Ge₇Si [P3m1], Mn substitutional on Si (Mn_Si), 1 out of 4 by SCAN (remark: doubtful: the moment doesn't fit the electron count, so bands are partly filled on this k-mesh) => net spin moment of the cell 3.262 μB, largest spin moment on one atom 3.620 μB
lithium metagermanate (Li₂GeO₃) [Cmc2₁], N substitutional on O (N_O) (4-fold site), 1 out of 18 by PW91 => net spin moment of the cell 1 μB, largest spin moment on one atom 0.747 μB